Compound  Space group  System  Functional  Remark  Result
SrTa2SO5  Cm  -  r2SCAN  doubtful  reciprocal of the direction-averaged inverse hole effective mass 5.333 m₀
Ti2V3C4  C2/m  -  r2SCAN  -  mean atomic volume 10.3 A^3/atom
K2Na2SeTe  P4mm  -  WC  -  mean atomic volume 31.5 A^3/atom
lithium niobite  R3m  -  GW (G0W0@HSE06)  -  theoretical band gap 2.67 eV
Cs2KRhCl6  Fm-3m  -  PBEsol  -  theoretical band gap 1.66 eV
VAu5  P2/m  -0.75% biaxial strain in the (001) plane  HSEsol  -  D(E) averaged from about 0.4 eV below to about 0.4 eV above EF 0.287 states/eV per atom; maximum local spin moment 2.634 μB; strain energy per atom 1.020 meV/atom; mean in-plane stress (negative in compression) -1.036 GPa
VTeSe  P2/m  -  HSE06+D3(BJ)  -  D(E) averaged from about 0.4 eV below to about 0.4 eV above EF 0.229 states/eV per atom; spin polarisation in the vicinity of the Fermi level 41.70 %; maximum local spin moment 1.748 μB
NiMo3Se8  R-3  -  MACE-MPA-0 (machine-learned potential)  -  elastic stiffness c44 56.01 GPa; VRH Poisson's ratio 0.299; polycrystalline longitudinal sound velocity 4.686 km/s; S-wave velocity of the polycrystalline material 2.508 km/s; ΘD (elastic) 312.8 K